First-principles data

Task: estimate the HSE06-D3(BJ)//r²SCAN+rVV10 result for the etch step H2O2(g) → H2O (near the surface, with no covalent bond to it) + O (on a further Si and its neighbour Si), with the surface's Si-Si parted (the first reaction of H2O2 near the Si-Si dimer bond of (*Si)2(*SiH)SiH; biaxially strained by +2%) on (2×1)-reconstructed Si(100) surface with each dimer atom capped by a single H (supercell cross-section 1.23 nm²) (remark: r2SCAN+rVV10 missed its lab check on barriers; another bond may react more easily).
Answer: activation energy E$_a$ with respect to the adsorbed reactant state 1.19 eV, ΔE$_{TS}$ vs. isolated reactants 0.91 eV, reverse barrier height 5.78 eV and E$_a$,overall (largest value of later-state energy minus earlier-state energy) 1.19 eV

Task: estimate the HSE06-D3(BJ)//r²SCAN+rVV10 with a CCSD(T) cluster correction result for the reaction O-H* + SiH2I2 → O-SiHI2* + H2 (first ligand exchange) on hydroxylated α-cristobalite SiO$_2$(101) (single silanols, 4.9 OH/nm²) (slab area 1.63 nm² per cell) (remark: r2SCAN+rVV10 missed its lab check on barriers).
Answer: reaction barrier with respect to the adsorbed initial state 1.71 eV, ΔE$_{TS}$ (vs. separated reactants) 1.00 eV, reverse energy barrier from the product state before desorption 2.47 eV and overall activation energy (maximum energy increase from any state to any later state, including desorption) 1.71 eV

Task: estimate the ωB97M-V//r²SCAN+rVV10 result for the etch step (*N)2Si(OH)2 + H2O(g) → (*N)Si(OH)3 + *NH (H2O breaking the Si-N back bond; once the site has reacted with 1 H2O; the site also has a dative bond to *NH2) on β-Si3N4(0001) with 6.0 NH2 and 6.0 NH per nm² (1.50 nm² cell) (remark: r2SCAN+rVV10 missed its lab check on barriers; a higher saddle may lie on the way; a lower path may exist).
Answer: energy barrier from the adsorbed state 1.26 eV and ΔE$_{TS}$ (relative to the separated reactants) 0.70 eV

Task: estimate the rev-vdW-DF2//r²SCAN+rVV10 result for the reaction Cl* + H* → HCl(g) (recombinative desorption) at neighbouring atoms of two dimers in one row (Ge-Cl and Ge-H) on clean Si(001)-(2×1) apart from the reaction site (periodic surface cell, 2.36 nm²) (remark: r2SCAN+rVV10 missed its lab check on barriers; a state with two lone dangling bonds may have a lower, spin-polarized form).
Answer: reaction barrier 1.01 eV, energy barrier of the reverse surface reaction, from adsorbed products 0.01 eV and overall activation energy, largest rise from any state to a later one, with desorption included 1.36 eV

Task: estimate the r²SCAN+rVV10 result for the reaction PH2* → PH* + H* (decomposition of an adsorbed fragment; the group's H moves to a surface C atom that is two bonds from its site) at two neighbouring atoms of a step's edge (C-PH2 and bare C) on 4H-polytype SiC, (0001) surface with bilayer steps, remaining dangling bonds terminated by H (periodic surface cell, 2.62 nm²) (remark: this method missed its lab check on barriers).
Answer: E$_{act}$, measured from the start of the reaction coordinate 0.56 eV and activation energy of the reverse reaction 1.56 eV

Q: What does rev-vdW-DF2//r²SCAN+rVV10 give for the reaction HfCp(OMe)3 → Hf(C5H5)(OMe)2* + OMe* (HfCp(OMe)3 = (cyclopentadienyl)trimethoxohafnium) on OH-terminated amorphous Al$_2$O$_3$ (7.2 OH nm⁻²) (simulation cell cross-section 1.11 nm²) (remark: r2SCAN+rVV10 missed its lab check on barriers; a lower path may exist; crowded by its periodic images; one patch of a glass that a learned potential made; the slab has a lower form)?
A: The reaction barrier from the adsorbed state is 0.63 eV and the saddle-point energy relative to the isolated reactants is -1.00 eV.

Q: What does RPBE//r²SCAN+rVV10 give for the etch step (*Ge)2(*GeH)GeF + HCl(g) → (*Ge)2GeClF + *GeH2 (HCl breaking the Ge-Ge dimer bond) on (2×1)-reconstructed Ge(100) surface with each dimer atom capped by a single H (supercell cross-section 1.28 nm²) (remark: r2SCAN+rVV10 missed its lab check on barriers)?
A: The activation energy E$_a$ with respect to the adsorbed reactant state is 1.39 eV, the ΔE$_{TS}$ vs. isolated reactants is 1.36 eV and the reverse barrier height is 1.54 eV.

Task: estimate the r²SCAN+rVV10 result for the reaction O-H* + O-Sn(NMe2)3* → (O)2Sn(NMe2)2* + HNMe2 (later ligand exchange; following O-H* + Sn(NMe2)4 → O-Sn(NMe2)3* + HNMe2; the grafted Sn is bonded to one O and one OH of the surface) on hydroxylated rutile SnO$_2$(110) with 4.7 terminal OH and 4.7 bridging OH per nm² (periodic surface cell, 1.29 nm²) (remark: this method missed its lab check on barriers; a lower path may exist; sensitive to the slab's thickness).
Answer: reaction barrier 0.34 eV

Q: What does optB88-vdW//r²SCAN+rVV10 give for the reaction AlMe2(OiPr) → AlCH3* + CH3* + C3H7O* (in which further bonds part too; AlMe2(OiPr) = isopropoxodimethylaluminium) on pristine Co(0001) (simulation cell cross-section 0.84 nm²) (remark: r2SCAN+rVV10 missed its lab check on barriers; a higher saddle may lie on the way; a lower path may exist; other bonds change too)?
A: The reaction barrier from the adsorbed state is 0.90 eV, the saddle-point energy relative to the isolated reactants is -0.79 eV and the highest barrier measured from an on-path minimum is 0.94 eV.

Task: estimate the r²SCAN+rVV10 result for the reaction In(CH3)3(g) → In(CH3)2* + CH3* (dissociative adsorption; In(CH3)2 goes to the As atom and CH3 to the Ga atom) at two top atoms that surface each other across a trough (bare Ga and bare As) on clean GaAs(110) (1.35 nm² cell) (remark: this method missed its lab check on barriers; a lower path may exist; no saddle was found).
Answer: E$_{act}$, measured from the start of the reaction coordinate 0.00 eV

Q: What does rev-vdW-DF2//r²SCAN+rVV10 give for the reaction B2H6(g) → BH3* + BH3(g) (dissociative adsorption) at the two atoms of one dimer (bare Si and bare Si) on H-terminated Si(001)-(2×1) apart from the reaction site, with one subsurface Sb atom directly below the reaction site (periodic surface cell, 2.36 nm²) (remark: r2SCAN+rVV10 missed its lab check on barriers; the products lie above the transition state; the saddle covers only part of the step)?
A: The energy barrier measured from the adsorbed state is 0.78 eV, the energy of the transition state above the separated reactants is 0.53 eV and the overall activation energy, largest rise from any state to a later one, with desorption included is 1.15 eV.

Q: What does rev-vdW-DF2//r²SCAN+rVV10 give for the reaction Si(nBu)(OH)3 → C4H11O3Si* + H* (by O-H scission; Si(nBu)(OH)3 = butyltrihydroxysilane) on OH-terminated amorphous HfO$_2$ (6.7 OH nm⁻²) (simulation cell cross-section 1.19 nm²) (remark: r2SCAN+rVV10 missed its lab check on barriers; one patch of a glass that a learned potential made; other bonds change too)?
A: The reaction barrier from the adsorbed state is 0.25 eV and the saddle-point energy relative to the isolated reactants is -1.39 eV.

Task: estimate the r²SCAN+rVV10 result for the reaction H2 → H* + H* on pristine Cu(110) (simulation cell cross-section 1.08 nm²) (remark: this method missed its lab check on barriers).
Answer: reaction barrier from the adsorbed state 0.45 eV and saddle-point energy relative to the isolated reactants 0.28 eV

Q: What does r²SCAN+rVV10 give for the etch step *NH + HF(g) → F (on 1 Ti) + *NH-H (HF splitting its H-F bond; once the site has reacted with 1 HF) on bare TiN(100) (1.16 nm² cell) (remark: not checked against measurements; a barrierless path may exist; a higher saddle may lie on the way)?
A: The energy barrier from the adsorbed state is 1.02 eV, the ΔE$_{TS}$ (relative to the separated reactants) is -0.21 eV and the activation energy of the reverse reaction is 0.39 eV.